Crystal	Symmetry	System	Theory	Remark	Result
KSnPS₄	P2₁/c, No. 14	-	r²SCAN with HSE06 band edges	-	n type limit below conduction band 1.27 eV
Ba3P2Se8	P21/c	Pm on Ba's site, site 4e at 0.08 0.01 0.15, in the growth that favours it most	r²SCAN+rVV10 with HSE06 band edges	further charges may be stable	formation energy with Fermi level in mid gap 1.17 eV
BeCdGe₂As₄	I-4, No. 82	(0 0 1) slab, terminated by a half-occupied layer of CdGe, with 2 As beneath, from the bulk band edges	HSE06	-	ionization energy 4.48 eV
Ga₂AlN₃	Imm2, No. 44	-	r2SCAN	-	energy above hull 13 meV/atom; cohesive energy 4.91 eV/atom; density 5.22 g/cm³
Mg3MoN4	Pmn21	(010) surface, ending in Mg2N2 over MgMoN	r2SCAN	-	filled surface states above valence top 0.35 eV; tensile surface stress averaged over directions -0.8 N/m
Bi₄GeS₇	P-3m1, No. 164	(0001) slab, S-terminated, with Bi, S and Ge beneath, from the bulk band edges	HSE06	-	electron affinity 5.14 eV
BaTeSe₃	Pnma, No. 62	(1 0 0) slab, Te-terminated, with 3 Se beneath, from the bulk band edges	r²SCAN+rVV10	-	electron affinity 3.35 eV
BaUSi₂O₈	Cmcm, No. 63	(0 1 0) slab, O-terminated, with Ba beneath	r2SCAN	-	filled surface states above valence top 0.67 eV; empty surface states below conduction bottom 0.16 eV; tensile surface stress averaged over directions -1.3 N/m